Computed values

At the SevenNet-l3i5 (machine-learned potential) level, Ag1 Cu1 In2 Ni2 [P3m1] (biaxial ε∥ = -3%, (11-20) plane) (remark: without LO-TO splitting) shows a highest optical phonon frequency at Γ of 215 cm-1.
According to PET-MAD-S 1.6 (machine-learned potential), Cd2 Mg3 S2 Te3 [R3m] (biaxial ε∥ = +2%, (0001) plane) (remark: without LO-TO splitting) has a highest optical phonon frequency at Γ of 309 cm-1.
At the r2SCAN level, As1 Ba1 O8 P1 Zr1 [Cm] (remark: without LO-TO splitting) shows a highest optical phonon frequency at Γ of 1146 cm-1.
At the PBEsol level, S1 Se2 Sr3 [P-3m1] (under an applied pressure of 2 GPa) (remark: without LO-TO splitting) shows a highest optical phonon frequency at Γ of 242 cm-1.
According to r2SCAN, cubic TiS2 (remark: without LO-TO splitting) has a highest optical phonon frequency at Γ of 382 cm-1.
At the rVV10 level, Te2 Zr1 [R-3m] (under an applied pressure of 1.5 GPa) (remark: without LO-TO splitting) shows a highest optical phonon frequency at Γ of 208 cm-1.
At the PET-OMat-S (machine-learned potential) level, Ge1 Ni3 Si2 Ti3 [P-62m] (remark: without LO-TO splitting) shows a highest optical phonon frequency at Γ of 406 cm-1.
According to rVV10, TlSbS3 [Cmc21] (remark: without LO-TO splitting) has a highest optical phonon frequency at Γ of 271 cm-1.